Crystal & Case & Functional & Remark & Computed average energy above E$_v$ of the dopant-induced gap band in the minority-spin channel [eV] & Computed lower edge of the minority-spin impurity band in the gap relative to the VBM [eV] & Computed top of the minority-spin in-gap impurity band relative to the VBM [eV] & Occupied fraction of the minority-spin impurity band in the gap [%] & Al contribution to the minority-spin impurity band in the band gap [%] & Weight on the first coordination shell of Al of the minority-spin impurity band (IB) within the bandgap [%] \\
\hline
Fd-3m diamond containing 1.4×10²¹ cm⁻³ of substitutional Al (0.781% of all C sites) & neutral dopants in a periodic supercell, undoped r2SCAN lattice parameters, without SOC & TASK on r²SCAN geometries & not checked against measurements; its carriers are neither clearly free nor bound; the valence band edge is ill-defined & 0.16 & -0.02 & 0.45 & 71 & 11 & 30 \\